Simulation summary

compound	symmetry	case	method	remark	result
GeAs2Te4	R-3m	bromine on the tellurium site (Br_Te) (6-fold site), 1 of 16 replaced	r2SCAN meta-GGA	doubtful: it includes the strain energy of another functional's geometry	ΔE_sub -0.20 eV
NiPdPtFe(100) surface	I-4m2	film thickness 7.6 Å	BEEF-vdW	-	density of electronic states g(E) within roughly 0.2 eV on either side of the Fermi level 1.026 states/eV per atom; spin polarization ratio near the Fermi energy -61.45 %; highest spin moment of any atom 3.186 μ_B